Computed values

## monoclinic ScBiTe3 [P21/m]
r2SCAN+rVV10 results
formation energy: -0.83 eV per atom